Computed values

Compound; Space group; System; Functional; Average phonon linewidth-to-frequency ratio at 300 K from the r2SCAN+U Boltzmann transport equation with the mass of one element modified [%]; κC/(κP + κC) at T = 300 K (phonon BTE, r2SCAN+U, mass substitution on one element) [%]; Proportion of heat-carrying phonon scattering caused by 4-phonon interactions at 300 K (Peierls-Boltzmann equation, r2SCAN with a Hubbard U correction, one element assigned a different mass) [%]; Λ50 at 300 K (phonon BTE, r2SCAN+U, mass of one element changed) [nm]
CdV2O4; I4_1/a, no. 88; temperature: 300, mass of: Cd, mass: 24.3; Boltzmann equation in r²SCAN+U, with Cd's mass set to 24.3; 1.31; 2.83; 3.8; 62.0
Ag2Ni3Mn3FePd(AsO4)2(PO4)4; C2, no. 5; temperature: 300, mass of: Ag, mass: 23.0; Boltzmann equation in r²SCAN+U, with Ag's mass set to 23; 3.08; 27.94; 8.8; 23.9
CaCuPt2O6; Cmmm, no. 65; temperature: 300, mass of: Ca, mass: 137.3; Boltzmann equation in r²SCAN+U, with Ca's mass set to 137.3; 0.60; 1.00; 7.0; 143.0
MgNiO2; R-3m; temperature: 300, mass of: Mg, mass: 58.7; Boltzmann equation in r²SCAN+U, with Mg's mass set to 58.7; 1.66; 0.99; 5.5; 76.5
ordered W0.5Mo0.5O2; Cmmm, no. 65; temperature: 300, mass of: Mo, mass: 45.0; Boltzmann equation in r²SCAN+U, with Mo's mass set to 45; 0.86; 0.48; 3.6; 70.0
Ag2Mg2Fe(AsO4)3; C2/c, no. 15; temperature: 300, mass of: As, mass: 31.0; Boltzmann equation in r²SCAN+U, with As's mass set to 31; 2.71; 33.45; 12.8; 4.2
NiO; Fm-3m; temperature: 300, mass of: Ni, mass: 24.3; Boltzmann equation in r²SCAN+U, with Ni's mass set to 24.3; 0.60; 0.22; 13.9; 38.4
PbVO3; P4mm; temperature: 300, mass of: Pb, mass: 40.0; Boltzmann equation in r²SCAN+U, with Pb's mass set to 40; 1.58; 1.50; 6.4; 37.7
Ni3B7O13I; R3c, no. 161; temperature: 300, mass of: I, mass: 300.0; Boltzmann equation in r²SCAN+U, with I's mass set to 300; 1.08; 13.54; 5.5; 13.4
InMo(BO3)2; R-3, no. 148; temperature: 300, mass of: In, mass: 96.0; Boltzmann equation in r²SCAN+U, with In's mass set to 96; 0.79; 1.08; 3.7; 72.2
Sr7Mn4O15; P2_1/c, no. 14; temperature: 300, mass of: Sr, mass: 137.3; Boltzmann equation in r²SCAN+U, with Sr's mass set to 137.3; 3.01; 34.45; 12.1; 17.8